First-principles data

At the HSE06 level, the (100) surface of RuRh2Pt (I-4m2) (5.7 Å film) (remark: doubtful: it includes the strain energy of another functional's geometry) shows an E$_{surf}$ of 2.73 J/m2.